Computed values

crystal; symmetry; system; functional; remark; result
a-InZnO (In:Zn = 1:2); -; "Zn atom (neighbours O at 1.93, 1.94, 2.07 and 2.08 Å; H at 1.79 Å; nearest metal Zn at 2.99 Å; 1.79 Å from the defect) at interstitial H (charge 0; as H on metal; nearest metals Zn at 1.8 Å, Zn at 2.0 Å, In at 2.2 Å, Zn at 3.1 Å and Zn at 3.1 Å)"; HSE06 on r2SCAN geometries; "a learned potential made the glass; the structure isn't a minimum in HSE06; the isotropic part lacks core polarization; this form is never the stable one in HSE06"; "isotropic ⁶⁷Zn hyperfine coupling -62.2 MHz; principal ⁶⁷Zn hyperfine value (smallest in size) -51.1 MHz; principal ⁶⁷Zn hyperfine value (middle in size) -57.8 MHz; principal ⁶⁷Zn hyperfine value (largest in size) -77.7 MHz"
amorphous InGaZnO4 (cooled at 270 K/ps); -; "In atom (neighbours O at 2.02, 2.11, 2.16, 2.20 and 2.26 Å; nearest metal Zn at 3.03 Å; 5.02 Å from the defect) at an O vacancy (charge +1; the missing O was bonded to 2 In and 2 Zn; nearest metals Zn at 1.9 Å, In at 2.2 Å, In at 2.3 Å, Zn at 2.5 Å and Zn at 3.2 Å)"; r²SCAN; "not checked against measurements; a learned potential made the glass; this method's Ga and In couplings were 30 to 70% too small in two measured radicals; the isotropic part lacks core polarization; this form is never the stable one in HSE06"; "isotropic ¹¹⁵In hyperfine coupling 115 MHz; principal ¹¹⁵In hyperfine value (smallest in size) 112 MHz; principal ¹¹⁵In hyperfine value (middle in size) 112 MHz; principal ¹¹⁵In hyperfine value (largest in size) 120 MHz"
gaseous Ru(CNMe)⁺; -; quartet, cation of: (methyl isocyanide)ruthenium; ωB97X-D3(BJ); -; Ru-C distance (center to ligand) 1.991 Å
free-standing α-Ga₂O₃(011̄2) slab (corundum, R3̄c) with 8 cation layers; -; Miller indices referred to a 5.0 × 5.0 × 13.4 Å cell, 1 H₂O adsorbed per 27 Å² surface cell on each side; r2SCAN+rVV10; not checked against measurements; "effective coordination number in cation layer 1 (counted from the surface, mean of both faces) 5.1; effective coordination number in cation layer 2 (counted from the surface, mean of both faces) 5.6; effective coordination number in cation layer 3 (counted from the surface, mean of both faces) 5.7; effective coordination number in cation layer 4 (counted from the surface, mean of both faces) 5.7"
TaN; Fm3̄m, No. 225; tensile loading in the [111] direction, uniaxial stress state; r²SCAN; in r2SCAN the structure is unstable, or nearly so, even before it's strained; "distance between the Ta-N neighbours that the load stretches most (at 12.5% tensile strain) 2.226 Å; distance between the Ta-N neighbours that the load stretches most (at 15% tensile strain) 2.236 Å; distance between the Ta-N neighbours that the load stretches most (at 17.5% tensile strain) 2.249 Å; distance between the Ta-N neighbours that the load stretches most (at 20% tensile strain) 2.264 Å; distance between the Ta-N neighbours that the load stretches most (at 22.5% tensile strain) 2.280 Å; distance between the Ta-N neighbours that the load stretches most (at 25% tensile strain) 2.298 Å"
Al/Sc-terminated Al₃Sc(111) with adsorbed AlH(CH₃)₂; -; -; rev-vdW-DF2; some starts fell apart, so it may be short-lived; "shortest bond from adsorbate Al to surface Al 2.68 Å; shortest bond from adsorbate Al to surface Sc 2.80 Å; shortest bond from adsorbate C to surface Sc 2.80 Å; shortest bond from adsorbate H to surface Al 1.84 Å; shortest bond from adsorbate H to surface Sc 2.07 Å; longest Al-C bond length within the adsorbate 2.00 Å"
non-crystalline SiO₂ of normal mass density from a bond-switching simulation; -; one Kr atom, at the transition state in the bottleneck of one simulation cell, within a ring of 7 Si and 7 O, centered 2.22 Å from the nearest atom of the unperturbed glass, shortest contact Kr···O 2.69 Å; r2SCAN+rVV10; the glass is a bond-switching model; "harmonic wavenumber of the guest with the glass held still (highest mode) 210 cm-1; harmonic wavenumber of the guest with the glass held still (2nd highest mode) 160 cm-1"
HfO₂/SiO₂/(001) Si heterostructure; -; "O atom (bonded to 2 Si at 1.64 Å with an angle of 134°; 3.1 Å from the defect's centre; 0.8 Å into the amorphous SiO2 from the Si/SiO2 interface at the channel's upper face) at interstitial H (charge -1; 2.2 Å into the amorphous SiO2 from the Si/SiO2 interface at the channel's upper face) in a stack"; r2SCAN ΔSCF on HSE06 geometries; "atoms' shifts narrowly missed their lab check; one small model of the interface; includes a wider rearrangement of the stack"; core-level O 1s binding-energy shift (relative to the same atom without the defect) 0.01 eV
Pt; Fm-3m; free-standing 1.36 nm thick (111) film, 6 atomic layers; PBEsol; this method missed its lab check on elements' work functions; work function 5.87 eV
(011) twin boundary of NiSi with the MnP structure; -; -; LAK + Landauer transport; the same calculation in r2SCAN missed its lab check on pure metals' clean boundaries; "specific resistance 1.88 fΩ m²; mean electron reflection probability 51.3 %; Landauer conductance per area 0.2724 ×10¹⁵ S/m²"
quartz-type GeO₂; -; Ge vacancy, charge -3, spin 1/2, about C1 symmetry, nucleus: O with 2 Ge at 1.74 to 1.75 Å, 2.95 Å from the atom with the most spin; r2SCAN on HSE06 geometries; "this charge is never the stable one; in a test radical the isotropic part was over 25% off the all-electron value"; "isotropic ¹⁷O hyperfine coupling a -9.30 MHz; axial ¹⁷O hyperfine coupling b (A∥ = a + 2b) -2.77 MHz"
polar orthorhombic HfO₂; Pca2₁, No. 29; P substitutional on O, at the 4a Wyckoff position with 3 Hf + 1 O neighbours, average distance 2.21 Å; HSE06; "an unsure finite-size correction; the host's gap may be too narrow; not checked against measurements"; "transition level above valence band (+7/+3) 2.57 eV; transition level below conduction band (+7/+3) 3.50 eV"